{"compound": "Na3HTe", "space_group": "P6_3/mmc", "method": "strained cells' levels (r2SCAN, without spin-orbit coupling)", "holes' deformation potential [eV]": 1.3}
{"compound": "Ta6InSb(211) surface", "space_group": "Pm-3", "method": "DFT-r2SCAN", "surface energy [J/m2]": 2.00}
{"compound": "half-Heusler MgPtSb", "space_group": "F-43m", "method": "DFT-r2SCAN", "density [g/cm³]": 9.11, "energy above competing phases [meV/atom]": -100, "cohesive energy [eV/atom]": 4.09, "states at Fermi level [per eV per atom]": 0.41}
{"compound": "MgAl2Ti3O10", "space_group": "Cm", "method": "DFT-r2SCAN", "volume [Å³/atom]": 10.8}